[PBEsol on r2SCAN+rVV10 geometries] short-circuited capacitor of tetragonal P4mm BaTiO3(001) with Ru-terminated RuAl(001) electrodes, 17 cation planes thick, ending in TiO2, CsCl-type RuAl strained to fit the film, abrupt single-domain model (remark: the same calculation in r2SCAN+rVV10 missed its lab check; the electrode is strained by up to 5.9%; carriers spilled into the film in r2SCAN+rVV10, so barriers and fields reflect a pinned band edge, not the interface; includes any change in the interface's bonding): change in electron Schottky barrier height on polarization reversal (P away from minus toward the electrode) = 0.61 eV
[r²SCAN] Dy2O3 (Ia-3), Ca on Dy's site, on the 8a site with 6 O neighbours at a mean 2.28 Å: calcium Bader net charge at a total defect charge of -1 = 1.57 e
[ωB97X-D3(BJ)] Rh(acac) + HI → RhH(acac)I (oxidative addition, gas phase), acac: acetylacetonate (remark: a ground state's spin is unsure): net charge on the Rh atom in reactant 1 by Hirshfeld partitioning = 0.36 e
[r²SCAN] cubic copper (Fm-3m, no. 225), W_Cu-N_i pair, 108-site supercell, 3.15 Å apart, sharing 3 host neighbours, N beside 6 Cu (remark: not checked against measurements): binding energy (positive for attraction) = -0.174 eV
[HSE06] interstitial-type O defect near the boundary of a SiO2 layer on Si3N4, 0.5 Å into the amorphous Si3N4 from interface 1, bonded to 2 Si at charge +1, bonded to 2 Si at charge -2 (remark: one site in one model; the defect moves or rebonds away from this site; its depth differs with its charge; this method missed its lab check): U_eff (q = 0) = 1.35 eV, U_eff (q = -1) = 0.21 eV
[HSE06 (partly with r2SCAN force constants) + T-matrix and Boltzmann transport] alpha-gallium mononitride, Si_Ga, charge +1, no free-carrier scattering, 1e20 defects/cm³, 300 K, relaxation-time approximation (remark: the same calculation in r2SCAN missed its lab check on dopants that give free carriers; the defect's scattering is probably a little low): phonon frequency at 50% thermal conductivity accumulation = 2.4 THz, phonon mean-free-path threshold below which 50% of heat conduction occurs = 750 nm
[HSE06 (relaxed in HSE06)] substitutional N on the O site in amorphous In-Ga-O (In:Ga = 3:1), at an O site originally bonded to Ga at 1.85 Å, In at 2.17 Å, In at 2.31 Å, In at 2.32 Å (remark: a learned potential made the glass; not checked against measurements, and a related check on crystals missed; one site in one model): incorporation energy of ½N2 into the O vacancy (initial charge 0, final charge -1, Fermi energy at the CBM, negative if exothermic) = 0.14 eV, incorporation energy of ½N2 into the O vacancy (initial charge +2, final charge -1, Fermi energy at the CBM, negative if exothermic) = 0.03 eV
[rev-vdW-DF2//r2SCAN+rVV10] Si(100)-(2×1) surface with every surface dimer terminated by one H per atom, etch step (*Si)2(*SiH)SiH + CF2(g) → (*Si)(*SiH)SiH-CF2-*Si (CF2 inserting into the Si-Si back bond), 1.18 nm² cell (remark: r2SCAN+rVV10 missed its lab check on barriers): activation energy from the adsorbed state = 0.16 eV, E_TS − E_separated reactants = 0.00 eV, activation energy of the reverse reaction = 1.68 eV, largest cumulative energy rise between any state and a later one on the reaction pathway = 0.16 eV